ZrTiS6 (Pm, No. 6) by r2SCAN+rVV10 => magnitude of C_Q(Ti) 4.78 MHz, highest nuclear quadrupole resonance frequency of titanium 0.970 MHz
ScPd2Al (P63/mmc, No. 194) by r2SCAN => magnitude of C_Q(Pd) 73.7 MHz, highest nuclear quadrupole resonance frequency of palladium 22.1 MHz, electric field gradient V_zz at Al 3.38 ×10²¹ V/m², aluminum electric field gradient (EFG) asymmetry parameter 0.00, magnitude of C_Q(Al) 12.0 MHz, highest nuclear quadrupole resonance frequency of aluminum 3.60 MHz
Sr2PdGe (R3m, No. 160) by r2SCAN+rVV10 => magnitude of C_Q(Ge) 12.9 MHz, highest nuclear quadrupole resonance frequency of germanium 2.16 MHz
ZrNbGa6 (P4/mmm, No. 123) by r2SCAN => magnitude of C_Q(Nb) 53.0 MHz, highest nuclear quadrupole resonance frequency of niobium 8.84 MHz
CaBiInBr6 (P-31c, No. 163) by r2SCAN+rVV10 => magnitude of C_Q(Bi) 9.76 MHz, highest nuclear quadrupole resonance frequency of bismuth 1.63 MHz, electric field gradient V_zz at In 0.24 ×10²¹ V/m², indium electric field gradient (EFG) asymmetry parameter 0.00, magnitude of C_Q(In) 4.52 MHz, highest nuclear quadrupole resonance frequency of indium 0.754 MHz
NbCuSi (Pnma, No. 62) by r2SCAN => magnitude of C_Q(Cu) 4.16 MHz, highest nuclear quadrupole resonance frequency of copper 2.33 MHz, electric field gradient V_zz at Si 2.63 ×10²¹ V/m², silicon electric field gradient (EFG) asymmetry parameter 0.19
Ge(SO4)2·2H2O (P21/c, No. 14) by r2SCAN+rVV10 => magnitude of C_Q(S) 8.32 MHz, highest nuclear quadrupole resonance frequency of sulfur 4.35 MHz
BaZn3Ga4 (P4/mmm, No. 123) by r2SCAN => magnitude of C_Q(Ga) 18.6 MHz, highest nuclear quadrupole resonance frequency of gallium 9.32 MHz
Cs2TiI5 (I4mm, No. 107) by r2SCAN+U+rVV10 => magnitude of C_Q(Ti) 67.5 MHz, highest nuclear quadrupole resonance frequency of titanium 14.5 MHz
CaInCr2O8 (I-4m2, No. 119) by r2SCAN+U => magnitude of C_Q(In) 83.2 MHz, highest nuclear quadrupole resonance frequency of indium 13.9 MHz
La2Pd4AsP3 (P-4m2, No. 115) by r2SCAN => magnitude of C_Q(As) 88.9 MHz, highest nuclear quadrupole resonance frequency of arsenic 44.4 MHz
GaIrS (Pmn21, No. 31) by r2SCAN => magnitude of C_Q(S) 14.8 MHz, highest nuclear quadrupole resonance frequency of sulfur 7.45 MHz
RbK3Ru2O8 (P-3m1, No. 164) by r2SCAN => magnitude of C_Q(Ru) 8.04 MHz, highest nuclear quadrupole resonance frequency of ruthenium 2.41 MHz
Ca2NiGa (R3m) by r2SCAN+rVV10 => magnitude of C_Q(Ga) 40.0 MHz, highest nuclear quadrupole resonance frequency of gallium 20.0 MHz
BaZnOTe (Cmcm, No. 63) by r2SCAN+rVV10 => magnitude of C_Q(Zn) 5.69 MHz, highest nuclear quadrupole resonance frequency of zinc 1.59 MHz, electric field gradient V_zz at O 7.06 ×10²¹ V/m², oxygen electric field gradient (EFG) asymmetry parameter 0.12, magnitude of C_Q(O) 4.37 MHz, highest nuclear quadrupole resonance frequency of oxygen 1.31 MHz
Ba2La2Cu2Fe2O11 (P4mm) by r2SCAN+U => magnitude of C_Q(La) 12.7 MHz, highest nuclear quadrupole resonance frequency of lanthanum 2.73 MHz
LaMoO4 (Cmcm) by r2SCAN+U => magnitude of C_Q(Mo) 6.79 MHz, highest nuclear quadrupole resonance frequency of molybdenum 1.83 MHz
HgGaBr (P3m1, No. 156) by r2SCAN+rVV10 => magnitude of C_Q(Br) 47.0 MHz, highest nuclear quadrupole resonance frequency of bromine 23.5 MHz
SrRuO4 (I41/a, No. 88) by r2SCAN => magnitude of C_Q(Ru) 55.1 MHz, highest nuclear quadrupole resonance frequency of ruthenium 16.5 MHz, electric field gradient V_zz at O 10.0 ×10²¹ V/m², oxygen electric field gradient (EFG) asymmetry parameter 0.11, magnitude of C_Q(O) 6.21 MHz, highest nuclear quadrupole resonance frequency of oxygen 1.86 MHz
NaTl3MnCl6 (R-3c, No. 167) by r2SCAN+U+rVV10 => magnitude of C_Q(Cl) 8.18 MHz, highest nuclear quadrupole resonance frequency of chlorine 4.09 MHz
PdCu2Au (P4/mmm, No. 123) by r2SCAN => magnitude of C_Q(Cu) 6.16 MHz, highest nuclear quadrupole resonance frequency of copper 3.45 MHz
Ac2BiScS6 (P21/c, No. 14) by r2SCAN+rVV10 => magnitude of C_Q(Sc) 8.03 MHz, highest nuclear quadrupole resonance frequency of scandium 1.70 MHz, electric field gradient V_zz at Ac -19.6 ×10²¹ V/m², actinium electric field gradient (EFG) asymmetry parameter 0.31
MnRuAl2 (P4/mmm, No. 123) by r2SCAN => magnitude of C_Q(Ru) 52.9 MHz, highest nuclear quadrupole resonance frequency of ruthenium 15.3 MHz, electric field gradient V_zz at Al -0.11 ×10²¹ V/m², aluminum electric field gradient (EFG) asymmetry parameter 0.93, magnitude of C_Q(Al) 0.375 MHz, highest nuclear quadrupole resonance frequency of aluminum 0.100 MHz
Zr2NbCu (P4/mmm) by r2SCAN => magnitude of C_Q(Nb) 57.5 MHz, highest nuclear quadrupole resonance frequency of niobium 9.59 MHz, electric field gradient V_zz at Cu -2.33 ×10²¹ V/m², copper electric field gradient (EFG) asymmetry parameter 0.00, magnitude of C_Q(Cu) 12.4 MHz, highest nuclear quadrupole resonance frequency of copper 6.20 MHz